{"formula": "amorphous SiO2 with 4.1 OH per nm²", "case": "band of the Si-H stretch of SiH3 bonded to O (the higher in wavenumber of 2 such; 2 modes per cell) at the reacting site after the step O-H* + SiH3(NiPr2) → O-SiH3* + HNiPr2, 1.5 nm² cell", "xc": "PBEsol", "remark": "not checked against measurements; one small patch, and a learned potential made the glass; the product may have lower forms; rough, from few k-points", "in-plane IR intensity per cell (x + y) [km/mol]": 76}
{"formula": "amorphous HfO2 with 6.7 OH per nm²", "case": "reaction [C6H5N]H* + HfCp2Me2 → [C6H5N]Hf(C5H5)2Me* + CH4 (HfCp2Me2 = bis(cyclopentadienyl)dimethylhafnium) at a full inhibitor layer of aniline (bound by aniline + OH* → C6H6N* + H2O; 4.2 per nm²), less one molecule per cell,, 1.19 nm² cell", "xc": "rev-vdW-DF2//r²SCAN+rVV10", "remark": "not checked against measurements; one patch of a glass that a learned potential made", "ETS relative to the separated reactants [eV]": 1.16, "surface reaction barrier starting from the adsorbed state [eV]": 1.83, "E(adsorbed products) − E(separated reactants) [eV]": 0.25, "overall energy change of reaction from isolated reactants to isolated products [eV]": -0.52}
{"formula": "SiO2 on (001)-oriented Si0.75Ge0.25 strained to match the silicon lattice", "case": "O atom (bonded to 2 Si at 1.62 to 1.67 Å with an angle of 129°; 5.1 Å from the defect's centre; 0.8 Å into the amorphous SiO2 from the interface) at interstitial H (charge -1; 0.7 Å into the amorphous SiO2 from the interface) in a stack", "xc": "HSE06 ΔSCF", "remark": "atoms' shifts narrowly missed their lab check; one small model of the interface; the alloy is an ordered stand-in", "O 1s binding energy shift with respect to the same atom without the defect [eV]": -0.45}
{"formula": "breakdown of CNH2 already adsorbed on Co/Si-terminated CoSi(100) into NH2* and adsorbed C", "xc": "harmonic transition-state theory on optB88-vdW//rev-vdW-DF2", "remark": "the same calculation in rev-vdW-DF2 missed its lab check on barriers; the surface itself rearranges", "log10 of the reverse rate constant in s⁻¹ at 300 °C, per site at unit coverages": 1.7}
{"formula": "OH-terminated amorphous Al2O3 (7.2 OH nm⁻²)", "case": "surface Al atom (bonded to 5 O, and to N of the adsorbate; 1.9 Å below the adsorbate-free surface's top heavy atom) beside intact adsorbed tBuNH2, coverage 0.90 per nm²", "xc": "HSE06 ΔSCF on r²SCAN+rVV10 geometries", "remark": "one small patch, and a learned potential made the glass; the surface is metastable, as it has a lower form", "EB(Al 2p3/2) − EB(substrate Al 2p3/2) [eV]": 0.65}
{"formula": "non-crystalline In–Ga–Zn oxide with [In]:[Ga]:[Zn] = 2:1:1", "case": "O atom (bonded to 3 In and 1 Ga at 2.00 to 2.26 Å), defect-free, quenched sample 6", "xc": "r2SCAN", "remark": "such values missed their lab check; a learned potential made the glass", "¹⁷O quadrupole coupling C_Q (eQV_zz/h) [MHz]": -1.49, "electric field gradient asymmetry parameter": 0.74}
{"formula": "H-covered 4H-SiC(0001)", "case": "reaction SiH4(g) + H* → SiH3* + H2(g) (exchange with a surface group; the molecule's Si atom gives one of its own H atoms to the leaving group, and takes the surface's) at a surface Si atom, 0.98 nm² cell", "xc": "RPBE//r²SCAN+rVV10", "remark": "not checked against measurements; the saddle covers only part of the step", "barrier height referenced to the adsorbed state [eV]": 2.26, "ETS relative to separated reactants [eV]": 2.32, "backward barrier from the adsorbed products [eV]": 0.12, "energetic span δE, max(Ej − Ei) with state j after state i, desorption included [eV]": 2.32}
{"formula": "bare Si(001)-2×1", "case": "band of the symmetric Si-Cl stretch of Cl bonded to Si (mixed with the motion of the slab's own bonds; Si-Si stretch of Si bonded to two Cl and two Si; one mode per cell) at the reacting site after the step SiCl2(g) → SiCl2* (at the two atoms of one dimer (bare Si and bare Si)), 2.4 nm² cell", "xc": "r²SCAN+rVV10", "remark": "the product may have lower forms", "mean bond distance of the stretching bonds [Å]": 2.046, "interatomic force constant along the bond axis, from the Cartesian Hessian [eV/Å²]": 15.1}
{"formula": "isolated Ru adatom on Co(0001) whose top layer contains Au at a fraction of 1/4", "xc": "RPBE", "remark": "the added element's arrangement is assumed", "dTS(ad–Co), shortest, lowest-barrier hop [Å]": 2.25, "Δz from the clean surface's topmost atom, at the saddle point of the hop with the lowest activation energy [Å]": 1.46, "atoms-in-molecules (AIM) charge at the saddle point of the minimum-barrier hop [e]": 0.13, "absolute Hirshfeld spin moment of the adatom at the saddle point of the easiest hop [Bohr magnetons]": 2.37}
{"formula": "C2* → 2 C* on the Si-terminated Mo3Si(110) surface", "xc": "rev-vdW-DF2", "remark": "this method missed its lab check", "forward activation barrier from the adsorbed reactant [eV]": 1.71}
{"formula": "shorted metal-ferroelectric-metal structure of Pca2_1 Hf0.5Zr0.5O2(001) with Ti-terminated TiN(111) as top and bottom electrodes", "case": "8 cation planes thick, ordered alloy, rock-salt TiN strained to fit the film, abrupt single-domain model, polarization counted from cubic fluorite, polarized from bottom to top, with one O vacancy in the outermost layer at the top interface, one per 79 Å², neutral cell, planes counted from the interface that the polarization points away from", "xc": "r²SCAN+rVV10", "remark": "not checked against measurements; the film became distorted at an interface", "g(EF) for cation layer 7 [per eV per cation]": 0.061, "g(EF) for cation layer 8 [per eV per cation]": 0.36}
{"formula": "cluster of 3 Sb atoms on the clean β-Mo2N(001) surface", "case": "lowest form found, unreacted with the surface", "xc": "PBEsol", "remark": "the same calculation in r2SCAN+rVV10 missed its lab check", "energy gain per atom on clustering of isolated adatoms (positive if clustering is favourable) [eV]": -0.61, "detachment energy of one atom to an isolated adatom [eV]": -0.12, "energy released per atom on forming the adsorbed cluster from free gas-phase atoms (positive if exothermic) [eV]": 4.31}